Crystal; Functional; Remark; Result
LiOH(001)/MgGeP₂(001) interface; r2SCAN+rVV10; -; "W_sep 0.408 J m-2; minimum atom–atom distance between film and substrate 2.09 Å; dipole-induced potential shift at the interface -2.46 eV"
Al(111)/PtF₄(100) interface; r2SCAN+rVV10; this method failed a lab check: work of separation; W_sep 2.26 J m-2
Im-3m Li(110) on Fm-3m Ag(111); r2SCAN+rVV10; -; "W_sep 1.67 J m-2; minimum atom–atom distance between film and substrate 2.52 Å; work function of Li minus that of Ag -1.31 eV"
Pm-3m PrCd(110) on Fd-3m NdPt2(110); r2SCAN+rVV10; -; "W_sep 2.91 J m-2; minimum atom–atom distance between film and substrate 2.70 Å; work function of PrCd minus that of NdPt₂ -0.132 eV"
MoP(101̄0)/MoSi₂(001) interface, fit 4; r2SCAN+rVV10; -; "W_sep 2.41 J m-2; minimum atom–atom distance between film and substrate 2.26 Å; work function of MoP minus that of MoSi₂ 0.803 eV"
Al(111)/Ti₂N(110) interface, fit 3; r2SCAN+rVV10; -; "W_sep 3.36 J m-2; minimum atom–atom distance between film and substrate 2.61 Å; work function of Al minus that of Ti₂N 0.757 eV"
I4/mmm In(001) on P6422 TaSi2(10-10); r2SCAN+rVV10; -; "W_sep 2.06 J m-2; minimum atom–atom distance between film and substrate 2.86 Å; work function of In minus that of TaSi₂ 0.0918 eV"
P63mc PbI2(0001) [4H polytype] on I-42d CuInS2(110); r2SCAN+rVV10; -; "W_sep 0.219 J m-2; minimum atom–atom distance between film and substrate 3.31 Å; dipole-induced potential shift at the interface -0.449 eV"
monoclinic ZrO₂(111̄)/monoclinic HfO₂(111̄) interface; r2SCAN+rVV10; -; "W_sep 2.83 J m-2; minimum atom–atom distance between film and substrate 2.05 Å; dipole-induced potential shift at the interface -0.248 eV"
Pt(100)/TiO₂(112) [I4₁/amd] interface; r2SCAN+rVV10; this method failed a lab check: work of separation; W_sep 1.09 J m-2
CaMg₂As₂(0001)/ZnGeO₃(0001) interface; r2SCAN+rVV10; -; "W_sep 1.35 J m-2; minimum atom–atom distance between film and substrate 2.02 Å; dipole-induced potential shift at the interface -0.200 eV"
NiSi₂(110)/Ag₃Sn(100) interface; r2SCAN+rVV10; -; "W_sep 1.42 J m-2; minimum atom–atom distance between film and substrate 2.57 Å; work function of NiSi₂ minus that of Ag₃Sn -0.0117 eV"
InGaP₂(001) [zincblende (100)]/CaZn₂As₂(101̄1) interface; r2SCAN+rVV10; -; "W_sep 0.776 J m-2; minimum atom–atom distance between film and substrate 2.41 Å; dipole-induced potential shift at the interface 0.721 eV"
R-3m Bi(01-12) on P21/m Ta2Se3(10-1); r2SCAN+rVV10; -; "W_sep 0.467 J m-2; minimum atom–atom distance between film and substrate 3.24 Å; work function of Bi minus that of Ta₂Se₃ -0.572 eV"
Pt(110)/InS(100) interface; r2SCAN+rVV10; this method failed a lab check: work of separation; W_sep 1.98 J m-2
AuZn(110)/La₂Si₂O₇(011) interface; r2SCAN+rVV10; this method failed a lab check: work of separation; W_sep 0.943 J m-2
TiN(100)/MgWO₄(010) interface; r2SCAN+rVV10; this method failed a lab check: work of separation; W_sep 0.772 J m-2
SrS₂(100)/BiOCl(001) interface, fit 2; r2SCAN+rVV10; -; "W_sep 0.380 J m-2; minimum atom–atom distance between film and substrate 3.12 Å; dipole-induced potential shift at the interface -0.0896 eV"
Fm-3m Au(111) on R-3m RbNdSe2(10-14), fit 2; r2SCAN+rVV10; this method failed a lab check: work of separation; W_sep 0.830 J m-2
Fm-3m Rb2S(111) on Fd-3m Ge(100), fit 2; r2SCAN+rVV10; -; "W_sep 0.685 J m-2; minimum atom–atom distance between film and substrate 2.43 Å; dipole-induced potential shift at the interface -3.11 eV"
NiGe(001)/zinc-blende BN(100) interface; r2SCAN+rVV10; this method failed a lab check: work of separation; W_sep 2.26 J m-2
Ru(0001)/Ba₄As₂O(110) interface; r2SCAN+rVV10; this method failed a lab check: work of separation; W_sep 1.40 J m-2
Pd₂₀Te₇(011̄2)/Cu₂MgSiS₄(010) interface; r2SCAN+rVV10; this method failed a lab check: work of separation; W_sep 0.920 J m-2
ZnTe(110)/TiO₂(110) [P4₂/mnm] interface; r2SCAN+rVV10; -; "W_sep 0.201 J m-2; minimum atom–atom distance between film and substrate 2.15 Å; dipole-induced potential shift at the interface 0.178 eV"